B2 FeCo (Pm-3m) | r²SCAN | formation energy: -0.2 eV/atom
Sr2RhGe (R3m) | optB86b-vdW | formation energy: -0.5 eV/atom
SrGe2O5 (C2/c) | r²SCAN | density: 4.24 g/cm³ | energy above competing phases: 51 meV/atom | cohesive energy: 5.18 eV/atom
HfSnO4 (P2/c) | HSEsol | volume: 12 Å³/atom
monoclinic lanthanum phosphate | r²SCAN | electronic permittivity by r2SCAN: 3.34
silicon disulfide (SiS2) (P42/nmc) | DD-r2SCANH | calculated band gap: 3.2 eV
Fe5AlSi4 (P4/mmm) | r²SCAN | formation energy: -0.3 eV/atom
AsIO5 (C2/c), wavelength: 248, thickness: 2000, diameter: 80, bias: 5, gap: HSE06, bands: semilocal | a photodiode's simulation (drift-diffusion, with HSE06's gap and AMSET on r2SCAN's bands) | photodiode bandwidth: 1.40 GHz | quantum efficiency at 248 nm: 100 % | bandwidth-efficiency product: 1.40 GHz | saturation current density: 223.9 A/cm²